First-principles data

* diamond cubic silicon in Fd3̄m, #227, C-Ge pair (Cᵢ–Ge_Si), charge +1, spin 1/2, about Cs symmetry, nucleus: Ge with 4 Si at 2.41 to 2.50 Å, part of the defect, 3.81 Å from the atom with the most spin: r2SCAN on HSE06 geometries (remark: sensitive to the k-mesh) Voronoi atomic spin population ρ 0.000 electrons